r2SCAN on r2SCAN+rVV10 geometries gives the reaction Al-O + NH3 → Al-NH2 + H-O of one molecule with one Al-O bond in amorphous Al3O3N (at one 1.86 Å bond picked as typical, with the attacked Al bonded to 5 O and 1 N, and the leaving O to 3 Al at angles of 129° and 140° to the bond) (remark: the same calculation in r2SCAN+rVV10 missed its lab check on reaction energies; a learned potential made the glass; other bonds change too; the search is unsure in glasses with a metal; includes a lasting rearrangement of the glass) a reaction energy (from the free gas and the empty glass, negative if favourable) of 2.71 eV. r2SCAN+rVV10//rev-vdW-DF2 gives SiCl₂F(ads) → SiCl₂(ads) + F(ads) on HfSi(210) (Si termination, b < c < a setting) (remark: not checked against measurements) a reaction energy (each species adsorbed separately) of 0.09 eV. RPBE//rev-vdW-DF2 predicts that the reaction CH3OH* → CH3* + OH* on Ru(10-15) precovered with 2.4 Me-amd per nm² (1.69 nm² cell, Me-amd: N,N'-dimethylacetamidinate) (remark: not checked against measurements) has a reaction energy (each species adsorbed separately) of -0.53 eV. r2SCAN+rVV10 predicts that the etch step (*Br)(*SbH)GaBr2 → the surface without it + GaBr3(g) (GaBr3 leaving; once the site has reacted with 3 HBr) on bare GaSb(110) surface (1.58 nm² cell) (remark: not checked against measurements) has a reaction energy (to the separated products) of 1.47 eV. RPBE//rev-vdW-DF2 gives the reaction Al(CH3CH(CH2)CH3)2(dmap)* → Al(CH3CH(CH2)CH3)2* + dmap* on Al/Cu-terminated θ-CuAl2(101) (dmap: 1-dimethylamino-2-propoxide) (remark: this method puts whole depositions too far uphill) a reaction energy (each species adsorbed separately) of 0.12 eV. r2SCAN on r2SCAN+rVV10 geometries predicts that the reaction Sn-O + NH3 → Sn-NH2 + H-O of one molecule with one Sn-O bond in non-crystalline ZnSnO₃ (lowest found in a search over such bonds) (remark: the same calculation in r2SCAN+rVV10 missed its lab check on reaction energies; a learned potential made the glass; the search is unsure in glasses with a metal; may be too high, as the bonds picked for it gave no value; the attacked bond doesn't fully break; includes a lasting rearrangement of the glass) has a reaction energy (from the free gas and the empty glass, negative if favourable) of 0.70 eV. HSE06-D3(BJ)//r2SCAN+rVV10 gives the ligand transfer F* + GeCl4 → Cl* + GeFCl3, which hands Cl to a top Mg atom (originally bonded to 5 F) on MgF₂ (110) surface (1.58 nm² cell) (remark: not checked against measurements; the ligand ends on another atom) a reaction energy (from the separated reactants to the separated products) of 0.40 eV. rev-vdW-DF2 predicts that the reaction SiH2Cl2* → SiH2Cl* + Cl* on Ni-terminated δ-Ni2Si(100) (axes b < a < c) precovered with 22.9 Ni per nm² (1.05 nm² cell) (remark: not checked against measurements; an adsorbed state may be short-lived; it may split as it lands) has a reaction energy (each species adsorbed separately) of -2.18 eV. optB88-vdW//rev-vdW-DF2 predicts that the reaction NH₃* → NH₂* + H* on Rh(211) precovered with 1.7 hfac per nm² (1.78 nm² cell, hfac: hexafluoroacetylacetonate) (remark: not checked against measurements; the layer has a lower arrangement that the search missed; the search may have missed a lower arrangement of the layer) has a reaction energy (each species adsorbed separately) of 0.09 eV. RPBE//r2SCAN+rVV10 predicts that the etch step (*Ge)GeHCl2 → *GeCl + GeHCl(g) (GeHCl leaving) on Ge(111), with one H on each top Ge atom (1.25 nm² cell) (remark: r2SCAN+rVV10 missed its lab check on desorption) has a reaction energy (to the separated products) of 0.96 eV and a desorption energy of the gaseous product of -0.01 eV. RPBE//rev-vdW-DF2 gives the reaction CH3CHCH2* → CH3CHCH* + H* on Si/Ti-terminated Ti5Si3(0001) (remark: not checked against measurements; the program warned about an electronic state) a reaction energy (each species adsorbed separately) of -0.88 eV. RPBE//r2SCAN+rVV10 gives the reaction In(CH3)3(g) → In(CH3)2* + CH3* (dissociative adsorption) at two atoms of one trimer (bare As and bare As) on clean InAs(111)B-2×2 (1.92 nm² cell) (remark: not checked against measurements; other bonds change too) a reaction energy (from the separated reactants to the product) of 0.54 eV.